Simulation summary

amorphous Ga-Zn oxide (Ga:Zn = 2:1), defect-free, quenched sample 4; LAK ΔSCF on r2SCAN geometries (remark: such values missed their lab check; a learned potential made the glass); change in the mean binding-energy difference O 1s less Ga 2p (relative to crystalline β-Ga2O3): -0.03 eV; change in the mean binding-energy difference O 1s less Zn 2p (relative to crystalline ZnO): -0.10 eV
MgZn$_{7}$Se$_{8}$ in #216, interstitial tantalum atom (Ta$_{i}$), atomically ordered alloy; r2SCAN with HSE06 band edges (remark: a lower state may be missing); zero phonon line (hole capture at charge +1): 1.97 eV; relaxation energy (hole capture at charge +1): 0.52 eV; mean phonon energy (hole capture at charge +1): 18 meV; lower bound on the Huang Rhys factor (hole capture at charge +1): 28.4; classical barrier to nonradiative capture (hole capture at charge +1): 1.00 eV; emission width at 300 K (hole capture at charge +1): 0.39 eV
amorphous oxide of Ga and Zn in the atomic ratio 1:1, O atom (bonded to 2 Ga and 1 Zn; 2.22 Å from the defect) at an O vacancy (charge +2; the missing O was bonded to 2 Ga and 2 Zn; nearest metals Ga at 1.8 Å, Ga at 2.0 Å, Zn at 2.1 Å, Zn at 2.6 Å and Zn at 3.4 Å); LAK on r2SCAN geometries (remark: such values missed their lab check; a learned potential made the glass; the sign means little, as η is near 1); quadrupole coupling C_Q of ¹⁷O: 4.91 MHz
InAl$_{3}$P$_{4}$ in #215, ruthenium atom occupying an aluminum lattice site (RuAl), atomically ordered alloy; r2SCAN with HSE06 band edges (remark: less sure for a partly filled d or f shell; a charge may not be stable; the host's gap may be too narrow); transition level above valence band (-1/-2): 2.33 eV; transition level below conduction band (-1/-2): 0.07 eV
gas-phase reaction CH2CCHCHCHCCH → CHCCHCCHCCH + H2; transition-state theory on ωB97M(2)//PBE0-D3(BJ) with Lindemann falloff (remark: the same calculation in ωB97M-V missed its lab check on main-group rates); log10 of the rate constant in s⁻¹ (300 °C, in 100 Pa of N2): -20.2
Ge(100)-(2×1) with two H atoms per dimer, one at each end, surface Ge atom (bonded to 3 Ge, and to Sn of the adsorbate; level with the adsorbate-free surface's top heavy atom) beside the adsorbed product of the step Ge-H* + Sn(NMe2)4 → Ge-Sn(NMe2)3* + HNMe2, surface concentration Γ = 0.78 nm⁻²; PBEsol ΔSCF on r2SCAN+rVV10 geometries (remark: its lab check passed, but had no case like this; a 3p hole stands in for the 3d one; the product may have lower forms); core-level Ge 3d5/2 binding energy (from the vacuum level of the adsorbate-free surface, calibrated to one measured line): 33.72 eV; core-level Ge 3d5/2 binding-energy shift (relative to the substrate's own line): 0.02 eV
gas-phase reaction CoCp2 + Si(OCH3)(OSiH3)3 → Co(CH3O)Cp + Si(OSiH3)3(cyclo[CHCHCHCHCH]), second reactant: a molecular model of a methoxy group; surface modeled: silica; PBE0-D3(BJ)//ωB97X-D3(BJ) (remark: not checked against measurements); reaction enthalpy at 298 K: 164.7 kJ/mol
TiSi$_{2}$ in #63, C49 (a < c < b), tension along [100] with the remaining stresses relaxed; PBEsol (remark: not checked against measurements; in r2SCAN an instability sets in before the peak); engineering tensile strain at the peak stress: 17.5 %